Simulation summary

Q: What does r²SCAN give for YZrAs (I4/mmm)?
A: The electrons per atom (filled shells, Y 4d) is 2.2, the band centre from the Fermi level (filled shells, Y 4d) is -2.15 eV, the electrons per atom (filled shells, Zr 4d) is 3.2, the band centre from the Fermi level (filled shells, Zr 4d) is -1.72 eV, the electrons per atom (filled shells, As 4s) is 1.5 and the band centre from the Fermi level (filled shells, As 4s) is -11.52 eV.